{"compound": "FeNi (101) grown on Mg2Ge (111)", "method": "r²SCAN+rVV10", "closest atomic contact across the interface [Å]": 2.50, "interface dipole potential [eV]": 2.07}
{"compound": "Bi4Se3 (0001) grown on Cu2SiS3 (010)", "method": "r²SCAN+rVV10", "closest atomic contact across the interface [Å]": 2.88, "interface dipole potential [eV]": -0.739}
{"compound": "Pt (100) grown on NdS2 (100)", "method": "r²SCAN+rVV10", "closest atomic contact across the interface [Å]": 2.37, "interface dipole potential [eV]": 0.883}
{"compound": "Nb (110) grown on ferroelectric orthorhombic HfO2 (110), coincidence cell 3", "method": "r²SCAN+rVV10", "closest atomic contact across the interface [Å]": 2.07, "interface dipole potential [eV]": 1.78}